wurtzite MgTe | AFQMC on cohesion (with the RPA's size correction) | AFQMC cohesive energy 3.053 eV atom⁻¹ | correlation fraction of the cohesive energy (E_coh^corr/E_coh) 32 % [measured: MgTe (phase not stated): cohesive energy 132 kcal/mol (four-coordinate structure)]